First-principles data

According to transition-state theory with Eckart tunneling on r2SCAN-D4//ωB97X-D3(BJ), the gas-phase reaction Al(CH3CH(CH3)O)(CH3)2 + Si(OH)(OSiH3)3 → Al(CH3CH(CH3)O)(CH3)(OH) + Si(CH3)(OSiH3)3 (second reactant: a molecular model of a lone silanol; surface modeled: silica) (remark: not checked against measurements) has a log₁₀ of the second-order rate constant (cm³ molecule⁻¹ s⁻¹) in the infinite-pressure limit at 100 °C of -22.5, a log₁₀ of the second-order rate constant (cm³ molecule⁻¹ s⁻¹) in the infinite-pressure limit at 200 °C of -21.8, a log₁₀ of the second-order rate constant (cm³ molecule⁻¹ s⁻¹) in the infinite-pressure limit at 300 °C of -21.3 and a log₁₀ of the second-order rate constant (cm³ molecule⁻¹ s⁻¹) in the infinite-pressure limit at 400 °C of -20.8. According to transition-state theory with Eckart tunneling on PW6B95-D3(BJ)//ωB97X-D3(BJ), WF6 + H2O2 → W(OOH)F5 + HF (gas-phase protonolysis) (remark: the same calculation in ωB97M-V missed its lab check on rates) has a log₁₀ of the second-order rate constant (cm³ molecule⁻¹ s⁻¹) in the infinite-pressure limit at 100 °C of -25.0, a log₁₀ of the second-order rate constant (cm³ molecule⁻¹ s⁻¹) in the infinite-pressure limit at 200 °C of -22.6, a log₁₀ of the second-order rate constant (cm³ molecule⁻¹ s⁻¹) in the infinite-pressure limit at 300 °C of -21.0 and a log₁₀ of the second-order rate constant (cm³ molecule⁻¹ s⁻¹) in the infinite-pressure limit at 400 °C of -19.9. At the transition-state theory with Eckart tunneling on CCSD(T)//ωB97X-D3(BJ) level, the gas-phase abstraction reaction of NbF5 with SiH3 to give NbF4 and SiH3F (remark: not checked against measurements; overstated, as the saddle lies below the reactants; its basis overbinds saddles with such heavy atoms, so the barrier is probably too low) shows a log₁₀ of the second-order rate constant (cm³ molecule⁻¹ s⁻¹) in the infinite-pressure limit at 100 °C of -14.6, a log₁₀ of the second-order rate constant (cm³ molecule⁻¹ s⁻¹) in the infinite-pressure limit at 200 °C of -14.3, a log₁₀ of the second-order rate constant (cm³ molecule⁻¹ s⁻¹) in the infinite-pressure limit at 300 °C of -14.1 and a log₁₀ of the second-order rate constant (cm³ molecule⁻¹ s⁻¹) in the infinite-pressure limit at 400 °C of -13.9. At the transition-state theory with Eckart tunneling on PBE0-D3(BJ)//ωB97X-D3(BJ) level, the gas-phase protolysis CoCp2 + HI → CoCpI + CpH (remark: the same calculation in ωB97M-V missed its lab check on rates; needs a change of spin, so may be far slower) shows a log10 of the second-order rate constant (cm^3 molecule^-1 s^-1) for the S = 3/2 pathway at 100 °C in the infinite-pressure limit of -18.7, a log10 of the second-order rate constant (cm^3 molecule^-1 s^-1) for the S = 3/2 pathway at 200 °C in the infinite-pressure limit of -17.4, a log10 of the second-order rate constant (cm^3 molecule^-1 s^-1) for the S = 3/2 pathway at 300 °C in the infinite-pressure limit of -16.5 and a log10 of the second-order rate constant (cm^3 molecule^-1 s^-1) for the S = 3/2 pathway at 400 °C in the infinite-pressure limit of -15.8.